A Ga atom (with a share of the trapped electrons; neighbours O at 1.87, 1.91 and 2.01 Å; nearest metal Ga at 2.43 Å; 1.79 Å from the defect) at an O vacancy (charge 0; the missing O was bonded to 2 Ga and 2 Zn; nearest metals Ga at 1.6 Å, Ga at 1.8 Å, Zn at 2.5 Å, Zn at 2.6 Å and Zn at 2.8 Å) in a-GaZnO (Ga:Zn = 2:1) was studied in r2SCAN ΔSCF (remark: not checked against measurements; a learned potential made the glass), where its core-level Ga 2p binding-energy shift (relative to its element's mean in the defect-free film) equals -0.18 eV.
An S atom (bonded to 2 H, and to Hf of the surface; donating an H bond to O) of intact adsorbed H2S on bare monoclinic HfO2(001) (coverage 0.95 per nm²) was studied in PBEsol ΔSCF on r2SCAN+rVV10 geometries (remark: its lab check passed, but had no case like this; the surface is metastable, as it has a lower form; at best metastable, as a reacted form is lower), where its core-level S 2p3/2 binding energy (from the vacuum level of the adsorbate-free surface, calibrated to one measured line) equals 169.41 eV.